DFT results

* bare MgO(100), surface Mg atom (bonded to 5 O, and to O of the adsorbate; 0.1 Å above the adsorbate-free surface's top heavy atom; one of 4 alike) beside intact adsorbed Ti(OiPr)4, coverage 0.57 per nm²: HSE06 ΔSCF on r2SCAN+rVV10 geometries (remark: its lab check passed, but had no case like this) Mg 2p3/2 core-level shift with respect to the substrate line 0.66 eV
* Si0.5Ge0.5(100)-(2×1), with one H on each dimer atom, Mg atom (in C5H5Mg; bonded to 5 C, and to Si of the surface) of the adsorbed product of the step Si-H* + MgCp2 → Si-Mg(C5H5)* + CpH, coverage 0.82 per nm²: PBEsol ΔSCF on r2SCAN+rVV10 geometries (remark: not checked against measurements; one random arrangement of the alloy; the product may have lower forms) chemical shift of the Mg 2p3/2 binding energy relative to Mg bonded to 10 C in gaseous MgCp2 -1.37 eV